Computed values

[r²SCAN] a-InGaZnO (In:Ga:Zn = 4:1:1), In atom (bonded to 6 O; to 5 O without the defect; 3.63 Å from the defect) at interstitial H (charge -1; as H on metal; nearest metals In at 1.8 Å, In at 2.5 Å, In at 2.9 Å, Zn at 3.3 Å and Zn at 3.5 Å) (remark: not checked against measurements; a learned potential made the glass; usually not the lowest form at this charge; includes a lasting rearrangement of the glass; without the cell's charged background, about 0.2 eV higher per unit of positive charge; with the core hole its sign may differ): initial-state In 1s binding-energy shift (relative to its element's mean in the defect-free film) = 0.06 eV, initial-state In 1s binding-energy shift (relative to the same atom without the defect) = -0.57 eV
[ωB97M-V//ωB97X-D3(BJ)] gaseous CoCl2Br, name: bromodichlorocobalt (remark: not checked against measurements): vertical ionization energy = 10.85 eV, adiabatic ionization energy (the cation is rearranged) = 10.06 eV, adiabatic electron affinity = 4.64 eV
[r2SCAN+rVV10] lone Ru adatom on Ru(0001) precovered with 0.25 ML of S (remark: functionals disagree on its spin; the added element's arrangement is assumed): distance to the nearest S atom (at the easiest hop's saddle) = 2.29 Å, height above the clean surface's outermost atom (at the easiest hop's saddle) = 0.34 Å, Bader charge (at the easiest hop's saddle) = 0.31 e, magnitude of its Hirshfeld spin moment (at the easiest hop's saddle) = 1.89 μB
[PBEsol on r2SCAN+rVV10 geometries] a free-standing (001) film of 6 cation layers cut from polar orthorhombic (Pca21) Hf0.5Zr0.5O2, polar axis c, Hf and Zr in alternate planes, at +3% biaxial strain, bare, faces named by its polarization as cut (remark: not checked against measurements; the film left that phase as it relaxed, and what it became depends on the search): excess energy per surface area (mean of both faces, relative to the equally strained crystal) = 1.231 J/m², energy relative to the bulk monoclinic (P21/c) phase without strain = 498.1 meV per cation, vacuum level at the polarization's positive face minus that at its negative face = 0.00 eV
[r2SCAN+rVV10] polar orthorhombic (Pca21) Hf0.5Zr0.5O2 with Gd on 6.25% of the cation sites and compensating vacancies on 1.56% of the O sites, (111) growth plane, +2% biaxial strain, disorder represented by a single quasi-random Hf15Zr15Gd2O63 supercell (remark: not checked against measurements): lattice constant a = 5.309 Å, lattice constant b = 5.103 Å, lattice constant c = 5.128 Å
[harmonic transition-state theory on optB88-vdW//rev-vdW-DF2] decomposition of adsorbed Mo(C6H6)(CO) to adsorbed Mo(CO) and adsorbed C6H6 on Mo(110) with 8.0 preadsorbed O atoms per nm², 1.12 nm² of surface per periodic cell (remark: the same calculation in rev-vdW-DF2 missed its lab check on clean surfaces' barriers; the layer rearranges into a higher form than its reference, and a lower one may exist; the barrier may be too high, as the path starts above the reactants' lowest state; only an estimate, as no saddle converged): log10 of the forward rate constant in s⁻¹ (200 °C) = -8.3, log10 of the forward rate constant in s⁻¹ (300 °C) = -4.6, log10 of the forward rate constant in s⁻¹ (400 °C) = -2.0, log10 of the backward rate constant in s⁻¹ (300 °C, per site at unit coverages) = 1.5
[HSE06 on r2SCAN+rVV10 geometries] Nd-doped wurtzite AlN with Nd on 8.33% of cation sites, fully relaxed, one Al44Nd4N48 SQS, uniform switching through the layered hexagonal (P6_3/mmc) structure (remark: 4f levels left out): computed band gap (at the transition state) = 3.53 eV
[detailed balance with unit sticking on optB88-vdW//rev-vdW-DF2] SiCl3OCH(CH3)2 adsorbed on Si/Ti-terminated C54-TiSi2(131) (axes a < b < c) (remark: the same calculation in rev-vdW-DF2 missed its lab check on binding energies): log10 of the desorption rate constant in s⁻¹ (200 °C) = 4.3, log10 of the desorption rate constant in s⁻¹ (300 °C) = 6.7, log10 of the desorption rate constant in s⁻¹ (400 °C) = 8.3